| Crystal | Symmetry | Method | Heat of formation [eV/atom] |
|---|---|---|---|
| NaCaTlSi | F-43m, no. 216 | RPA@r2SCAN | -0.1 |
| Sc2HfZrRh12 | I4/mmm | GGA-PBEsol | -0.7 |
| Y5La3Sb8 | R-3m | MACE-MPA-0 (machine-learned potential) | -1.2 |
| KSc2I6 | P-31m, no. 162 | GGA-PBEsol | -1.5 |